Computed values

With r2SCAN, we obtain for the substitutional Al-Mn pair (both on Cu sites) in Cu (space group #225) (108-atom host supercell) an Al–Mn interatomic distance (most energetically favourable geometry identified) of 3.56 Å.